First-principles data

When Na2Dy8Ge6O24(O2) [P-3] is calculated with r²SCAN, the atomic volume is 13 Å³/atom.

We ran HSE06 on tetragonal copper zinc silicon sulfide [I-42m] and found that its computed electronic band gap is 2.6 eV. Experimentally, Cu2ZnSiS4 (α, orthorhombic) has a band gap of 3.04 eV.

We ran HSE06 on cubic Cs2NaTlF6 [Fm-3m] and found that its computed electronic band gap is 5.7 eV.

When orthorhombic YIrZn [Cmcm] is calculated with r²SCAN, the elastic shear modulus is 49 GPa and the Young's modulus E is 130 GPa.

We ran r²SCAN on monoclinic YSc2Mg12Si [P21/m] and found that its magnetic moment per atom is 0.0 μB per atom.

When monoclinic TaVO5 [P2/c] is calculated with r2SCAN+U+rVV10, the computed smallest valence-to-conduction band separation at the same k-point is 2.42 eV.

When tetragonal Bi2OS2 [P4/nmm] is calculated with r2SCAN+rVV10, the crystal density is 7.63 g cm⁻³, the ΔE vs. competing phases is -5 meV/atom and the cohesive energy (E_coh) is 3.61 eV atom⁻¹.

We ran r2SCAN, harmonic on Y2WO6 [P42/mnm] and found that its min. optical phonon freq. at Γ (DFT-r2SCAN, neg. if imag.) is 71 1/cm, its highest zone-centre mode frequency from r²SCAN, neglecting LO–TO splitting is 842 1/cm, its DFT (r2SCAN) frequency of the lowest-lying period-doubling lattice mode (imaginary taken as negative) is 21 1/cm, its frequency of the leading phonon instability in r²SCAN (negative, 0 if no mode is unstable) is 0 1/cm, its r²SCAN maximum phonon frequency ω_max is 842 1/cm and its avg. phonon freq. (DFT, r2SCAN) is 346 1/cm.